Within r²SCAN, CaAgAu3P2 [Amm2] is found to have an average distance between Au and its 9 nearest neighbours of 2.909 Å.